{"formula": "bare Ru(0001)", "case": "reaction TiCl3* → TiCl2* + Cl* (further dissociation; following TiCl4 → TiCl3* + Cl*; the grafted Ti is bonded to three Ru of the surface), 1.01 nm² cell", "xc": "r²SCAN+rVV10", "remark": "the saddle covers only a later part of the step", "d(Ti–Cl) at the TS (bond cleaved) [angstrom]": 3.54, "lower bound on the magnitude of the imaginary frequency at the transition state [cm-1]": 94}
{"formula": "BuOH adsorbed on bare Cu(111)", "case": "adsorbed as the whole molecule, 1.14 per square nanometre", "xc": "vdW-DF2", "remark": "the same calculation in r2SCAN+rVV10 missed its lab check", "E_ad (negative values indicate attraction to the surface) [eV]": -0.53}
{"formula": "removal of one chlorine atom from an isolated TaCl4Br molecule to leave TaCl3Br", "xc": "ωB97M-V//ωB97X-D3(BJ)", "remark": "not checked against measurements", "dissociation energy at 0 K [eV]": 3.49}
{"formula": "AbC AcB-stacked antiparallel bilayer ZrSe2", "case": "biaxial strain ε = -2%, site order: bottom to top, uppercase = anion", "xc": "optB86b-vdW", "remark": "not checked against measurements; rough, as the gap is nearly or fully closed", "energy of the valence band top measured from the vacuum level above [eV]": -5.413, "E_C − E_vac,top [eV]": -5.366}
{"formula": "the gas-phase dissociation SnH2(OMe2)⁻ (in loosely held pieces) → SnH(OMe2) + H⁻", "xc": "ωB97M-V//ωB97X-D3(BJ)", "remark": "not checked against measurements", "D(0 K) [eV]": 2.72}
{"formula": "clean TiN(100)", "case": "bis(ethylbenzene)molybdenum adsorbed on a full inhibitor layer of butylphosphonic acid (bound by BuPO3H2 → PC4H10O3* + ½ H2; 5.6 per nm²), less one molecule per cell,, 1.78 nm² supercell", "xc": "r²SCAN+rVV10", "remark": "its electronic state is in doubt", "smallest adsorbate–inhibitor H–H separation [angstrom]": 2.21, "vertical distance of the precursor's Mo above the undisturbed layer's highest heavy atom [angstrom]": 3.0, "Bader charge of the adsorbate [e]": 0.06}
{"formula": "amorphous SiBCN containing 8 atomic percent hydrogen (modeled as Si28B24N54C8H10)", "case": "reaction Si-N + NH3 → Si-NH2 + H-N of one molecule with one Si-N bond, cleavage of one 1.71 Å bond selected for a low-lying TS, attacked Si coordinated to 2 N and 1 C, departing N to 3 Si at 112° and 114° relative to the cleaved bond", "xc": "rev-vdW-DF2 on r²SCAN+rVV10 geometries", "remark": "not checked against measurements; the glass is a bond-switching model; this glass's gap and easiest reactions may be those of defects", "ΔE(free molecule + empty glass → pre-reaction complex) [eV]": -1.70}
{"formula": "surface V_Si on Pd2Si(10-10) (Fe2P prototype, Pd/Si termination)", "case": "most stable bulk-truncated termination", "xc": "PBEsol", "remark": "the same calculation in r2SCAN missed its lab check on pure metals' adatoms; the crystal distorts easily, so it may depend on the cell", "migration barrier along [001] [eV]": 1.53, "diffusion activation energy parallel to [001], including the defect formation energy, for the stoichiometric crystal at 300 °C [eV]": 2.13}
{"formula": "Si0.5Ge0.5(100)(2×1) with one H per dimer atom", "case": "etch step (*Si)2(*SiH)GeH + HF(g) → (*Si)(*SiH)GeHF + *SiH (HF breaking the Ge-Si back bond), initial Ge site coordination: 1 H at 1.54 Å + 3 Si at 2.40/2.41/2.44 Å, A_cell = 1.22 nm²", "xc": "transition-state theory on RPBE//r²SCAN+rVV10", "remark": "r2SCAN+rVV10 missed its lab check on barriers; a lower path may exist; one random arrangement of the alloy", "log10 of the reaction rate per free site (s⁻¹) from the gas at 1 Torr and 25 °C": -26.0, "log10 of the reaction rate per free site (s⁻¹) from the gas at 1 Torr and 250 °C": -13.4, "log10 of the reaction rate per free site (s⁻¹) from the gas at 1 Torr and 600 °C": -6.6}
{"formula": "regular Si-Ge bond near the interface of SiO2 on Ge(001)", "case": "0.2 Å into the amorphous SiO2 from interface 2, total charge 0, reaction: Si-Ge + H2 → Si-H + H-Ge", "xc": "HISS", "remark": "one path at one site in one model; not checked against measurements", "energy of the transition state relative to the final state [eV]": 1.52}
{"formula": "reaction Ru(tmm)* → Ru* + tmm* on Al-terminated RuAl(100)", "case": "tmm: trimethylenemethane", "xc": "harmonic transition-state theory on optB88-vdW//rev-vdW-DF2", "remark": "the same calculation in rev-vdW-DF2 missed its lab check on barriers", "log10 k_fwd (s⁻¹) at 200 °C": -3.2, "log10 k_fwd (s⁻¹) at 300 °C": -0.6, "log10 k_fwd (s⁻¹) at 400 °C": 1.3, "log10 of the backward rate constant in site⁻¹ s⁻¹ at 300 °C and unit coverages": -0.8}
{"formula": "polar orthorhombic (Pca21) HfO2 with In on 6.25% of the cation sites and compensating vacancies on 1.56% of the O sites", "case": "(001) film at +2% biaxial strain, one quasi-random Hf30In2O63 cell", "xc": "r²SCAN+rVV10", "remark": "not checked against measurements", "mean static dielectric constant at fixed strain": 22.8, "static dielectric constant normal to the film at fixed strain": 23.4, "average high-frequency dielectric constant ε_∞": 4.68, "static k value along the long a-axis at fixed strain": 19.6, "static dielectric tensor component ε_22 at constant strain": 25.4, "static dielectric constant parallel to the polarization axis c at constant strain": 23.4}
{"formula": "regular Ga-O bond near the a-Al2O3/a-InGaZnO4 interface", "case": "2.3 Å into the amorphous InGaZnO4 from interface 1, total charge 0, reaction: among the atoms of Ga-O + H2, a step that breaks Ga-O, In-O, In-O, In-O, Zn-O, Zn-O, Zn-O, O-Al and H-H and forms In-O, In-O, Zn-O, Zn-H, Zn-O, O-H and O-Al", "xc": "RPBE", "remark": "one path at one site in one model; may include a change elsewhere in the stack; not checked against measurements", "reaction energy [eV]": 0.92}
{"formula": "Ru2Si", "sg": "Pnma, #62", "case": "vacancy-mediated Ru self-diffusion jump, Ru(4c) → Ru(4c), d = 2.76 Å, jump vector (-0.18, -0.5, -0.22) in units of a, b, c, nearest neighbor Si at 2.45 Å from the initial site and 2.44 Å from the final site", "xc": "r2SCAN", "remark": "not checked against measurements", "saddle-point energy relative to the initial state [eV]": 1.74, "migration energy of the reverse jump, E_m,rev [eV]": 1.55}
{"formula": "reaction H2O* + O* → 2 OH* on Si-terminated C49-TiSi2(021) (axes a < c < b)", "xc": "rev-vdW-DF2", "remark": "this method missed its lab check", "reaction barrier referenced to the separately adsorbed reactants [eV]": 0.04}
{"formula": "a-In–Ga–Zn–O with cation ratio In:Ga:Zn = 1:3:6", "case": "O atom (bonded to 1 In, 1 Ga and 2 Zn at 1.88 to 2.25 Å), undefected host, quenched structure no. 2", "xc": "HSE06 on r²SCAN geometries", "remark": "such values missed their lab check; a learned potential made the glass", "¹⁷O quadrupole coupling C_Q (eQV_zz/h) [MHz]": -2.36}
{"formula": "gas-phase reaction Ru(C2H5)Cp(CO)2 + cyclo[NHSiH2NHSiH2] → Ru(cyclo[NSiH2NHSiH2])Cp(CO)2 + C2H6", "case": "second reactant: a molecular model of a silazane ring of two Si; surface modeled: silicon nitride", "xc": "transition-state theory with Eckart tunneling on ωB97M-V//ωB97X-D3(BJ)", "remark": "not checked against measurements; a structure keeps a stray imaginary mode", "high-pressure-limit log₁₀(reaction efficiency per collision) at 100 °C": -36.9, "high-pressure-limit log₁₀(reaction efficiency per collision) at 200 °C": -30.5, "high-pressure-limit log₁₀(reaction efficiency per collision) at 300 °C": -26.2, "high-pressure-limit log₁₀(reaction efficiency per collision) at 400 °C": -23.1}
{"formula": "a-In–Ga–Zn–O with cation ratio In:Ga:Zn = 2:2:1", "case": "O atom (bonded to 2 In and 1 Ga; 2.99 Å from the defect) at interstitial H (charge -1; as H on metal; nearest metals Ga at 1.8 Å, Zn at 1.9 Å, In at 2.0 Å, Ga at 3.3 Å and Zn at 3.7 Å)", "xc": "HSE06 on r²SCAN geometries", "remark": "such values missed their lab check; a learned potential made the glass; usually not the lowest form at this charge", "¹⁷O quadrupole coupling C_Q (eQV_zz/h) [MHz]": 5.04}
{"formula": "Ga2O3 with an amorphous structure", "case": "Ga atom (neighbours O at 1.89, 1.93, 1.94 and 1.99 Å; H at 1.62 Å; nearest metal Ga at 2.78 Å; 1.62 Å from the defect) at an O vacancy holding one H (charge 0; as H on metal; the missing O was bonded to 3 Ga; nearest metals Ga at 1.8 Å, Ga at 2.0 Å, Ga at 2.2 Å, Ga at 3.2 Å and Ga at 3.3 Å)", "xc": "HSE06 on r²SCAN geometries", "remark": "a learned potential made the glass; this form is never the stable one in HSE06", "s-channel spin population in the atom's projector augmented-wave sphere [electrons]": 0.023, "p-projected spin density integrated over the atomic PAW sphere [electrons]": 0.024, "d component of the site-projected spin magnetisation (PAW sphere) [electrons]": 0.004}
{"formula": "bare Si(100), with buckled dimers (p(2×2))", "case": "Si atom (bonded to 4 I) of intact adsorbed SiI4, coverage 0.85 per nm²", "xc": "PBEsol ΔSCF on r²SCAN+rVV10 geometries", "remark": "its lab check passed, but had no case like this; at best metastable, as a reacted form is lower; less sure, as electrons probably drifted into a level that the hole pulls down", "BE(Si 2p3/2) relative to E_vac of the surface prior to adsorption (single-line experimental calibration) [eV]": 106.74, "ΔE_B(Si 2p3/2) relative to the substrate line [eV]": 2.40}
{"formula": "the reaction Mo(N(CH3)2)(NH2)* → Mo(N(CH3)2)* + NH2* on Mo/N-terminated β-Mo2N(001)", "xc": "rev-vdW-DF2", "remark": "this method missed its lab check", "intrinsic activation energy of the surface step, from the adsorbed reactant [eV]": 1.07}
{"formula": "w-Zn0.67Mg0.33O with 4.17% S on the anion sublattice", "case": "σ = 0, single SQS configuration, Zn32Mg16O46S2", "xc": "r²SCAN+rVV10", "effective CN of Zn": 3.9, "mean bond length of zinc atoms [angstrom]": 1.981, "effective CN of Mg": 4.0, "mean bond length of magnesium atoms [angstrom]": 1.968, "effective CN of O": 4.0, "mean bond length of oxygen atoms [angstrom]": 1.972}
{"formula": "In2O3 with an amorphous structure", "case": "O atom (bonded to 4 In at 2.12 to 2.28 Å), undefected host, quenched structure no. 4", "xc": "r2SCAN", "remark": "such values missed their lab check; a learned potential made the glass", "¹⁷O quadrupole coupling C_Q (eQV_zz/h) [MHz]": -3.15, "quadrupolar asymmetry parameter η_Q": 0.43}
{"formula": "bare Mo(110)", "case": "N atom (bonded to 2 C and Sn, and to Mo of the surface; one of 2 alike) of intact adsorbed Sn(NMe2)4, coverage 0.89 per nm²", "xc": "PBEsol ΔSCF on r²SCAN+rVV10 geometries", "remark": "not checked against measurements; at best metastable, as a reacted form is lower", "ΔBE(N 1s) relative to N bound to 2 C and Sn in TDMASn vapor after adding the pre-adsorption work function φ [eV]": -0.59}
{"formula": "GaEt3 adsorbed on bare CoSi2(111), ending in a Si-Co-Si trilayer", "case": "adsorbed as the whole molecule, 0.91 per square nanometre", "xc": "rev-vdW-DF2", "remark": "not checked against measurements; at best metastable, as a reacted form is lower in r2SCAN+rVV10", "E_ad (negative values indicate attraction to the surface) [eV]": -0.83}
{"formula": "gas-phase dissociative electron attachment e⁻ + NbEtF4 → NbEtF3 + F⁻", "xc": "B2GP-PLYP-D3(BJ)//ωB97X-D3(BJ)", "remark": "not checked against measurements", "thermochemical threshold at 0 K [eV]": 2.03}
{"formula": "an isolated pair of neutral Li and Te atoms", "case": "lowest electronic state found, head-on collision, by centre-of-mass energy", "xc": "scalar-relativistic ωB97M-V", "remark": "not checked against measurements", "distance of closest approach at 1000 eV [angstrom]": 0.337, "distance of closest approach at 3000 eV [angstrom]": 0.2042}
{"formula": "the gas-phase dissociative electron attachment e⁻ + PI → P + I⁻", "xc": "CCSD(T)//ωB97X-D3(BJ)", "remark": "not checked against measurements", "thermochemical threshold at 0 K [eV]": -0.93}
{"formula": "gas-phase fragmentation of IrF(CO)⁺ to F⁺ and neutral Ir(CO)", "xc": "ωB97M-V//ωB97X-D3(BJ)", "remark": "not checked against measurements", "D(0 K) [eV]": 12.06}
{"formula": "the reaction CH3* → CH2* + H* on Rh(211)", "xc": "r²SCAN+rVV10//rev-vdW-DF2", "remark": "not checked against measurements; the slab's lower magnetic state isn't used", "reaction energy relative to isolated adsorbed species, without coadsorbate interactions [eV]": -0.10}
{"formula": "amorphous In-Ga-Zn oxide (In:Ga:Zn = 4:1:1)", "case": "O atom (bonded to 2 In and 1 Zn at 1.87 to 2.14 Å), defect-free, quenched sample 1", "xc": "r2SCAN", "remark": "such values missed their lab check; a learned potential made the glass", "¹⁷O quadrupole coupling C_Q (eQV_zz/h) [MHz]": 5.06, "quadrupolar asymmetry parameter η_Q": 0.42}
{"formula": "OH-terminated amorphous SiO2 (4.1 OH nm⁻²)", "case": "inhibitor layer of hexafluoroacetylacetone (enol) (bound by Hhfac + OH* → C5HO2F6* + H2O), 0.7 molecules per nm² in a 1.45 nm² surface cell", "xc": "r²SCAN+rVV10", "remark": "one patch of a glass that a learned potential made; the slab has a lower form; this layer may not form", "HOMO level of the slab relative to vacuum [eV]": -7.91, "energy of the slab's lowest empty electronic level with the vacuum level at zero [eV]": -4.55}